* PdAg2F4 (P4/mmm): r2SCAN+rVV10 net magnetization 0.00 μB/atom
* AuNa4Sb2 (R-3m): r2SCAN crystal density 4.06 g cm⁻³, formation energy ΔEcp relative to the most competing phases 75 meV/atom, atomisation energy per atom 2.30 eV/atom, density of states at the Fermi level 0.43 per eV per atom
* BeSiTe3 (C2/m): r2SCAN+rVV10 average volume per atom 31.2 Å^3/atom
* ScTb3S6 (R3), compare: structure: LDA against the same structure LDA energy relative to the lower-energy structure reported for its trial 111 meV/atom
* Co2SiP4S (C2/m): PBE net magnetization 0.00 μB/atom
* TeSe2 (P-3m1): r2SCAN+rVV10 crystal density 5.75 g cm⁻³, formation energy ΔEcp relative to the most competing phases 10 meV/atom, atomisation energy per atom 2.62 eV/atom
* MoFeCl6 (R3): r2SCAN+U+rVV10 net magnetization 0.25 μB/atom
* BiBrCl2 (Pnma): r2SCAN+D4 average volume per atom 28.7 Å^3/atom
* CrTl3Cl5 (I4/mcm): PBE calculated Eg (direct) 0.27 eV
* LiMnNiSn (F-43m): PBE site magnetic moment (max.) 3.66 μB, magnetisation μ0M 0.79 T, absolute spin polarisation at the Fermi level 8 %, ferromagnetic stabilization energy relative to the lowest competing magnetic order 55.6 meV per magnetic atom
* YTiB4 (Immm): r2SCAN net magnetization 0.00 μB/atom
* Co3YH2 (R-3m): PBEsol+DMFT at 600 K with a fixed double counting proportion of states on the magnetic ions at the poorer edge of the DMFT band gap, defined as 0 if the gap is absent or set by a broad band 0.0 %, DMFT average long-lived local moment per Co atom 0.5 μB
* YH2Cl (R-3m): r2SCAN+D4 layer exfoliation energy 10.9 meV/Å², single-layer E_vac − E_VBM (E_vac − EF for a metal) 5.48 eV, areal magnetization of an isolated monolayer 0 μB per nm², calculated ΔE (lowest direct gap − fundamental gap, free-standing 1L) 0.13 eV, calculated Eg(monolayer) − Eg(bulk) 0.05 eV
* CdHfN2 (P3m1): r2SCAN+rVV10 average volume per atom 13.5 Å^3/atom
* bismuth oxytelluride (P-3m1): r2SCAN+D4 crystal density 9.18 g cm⁻³, formation energy ΔEcp relative to the most competing phases 114 meV/atom
* ScHO (F-43m): r2SCAN+rVV10 ΔEf -2.43 eV/atom